First-principles data

amorphous InGaZnO4 (cooled at 270 K/ps), In atom (bonded to 5 O; 3.81 Å from the defect) at an O vacancy holding one H (charge +1; as H on metal; the missing O was bonded to 2 In, 1 Ga and 1 Zn; nearest metals Ga at 1.8 Å, In at 2.2 Å, In at 2.3 Å, Zn at 2.4 Å and In at 3.6 Å) by HSE06 on r²SCAN geometries (remark: such values missed their lab check, which had only other elements; a learned potential made the glass; the sign means little, as η is near 1) => ¹¹⁵In quadrupolar coupling constant C_Q 256 MHz